| formula | symmetry | system | functional | remark | nearest-neighbour C–Si distance, charge state -4 [Å] | C displacement from the ideal lattice site, charge state -4 [Å] |
|---|---|---|---|---|---|---|
| beta-molybdenum disilicide | P6222, hexagonal | C(Si) center | DFT (r2SCAN) | this charge state isn't settled | 1.83 | 1.49 |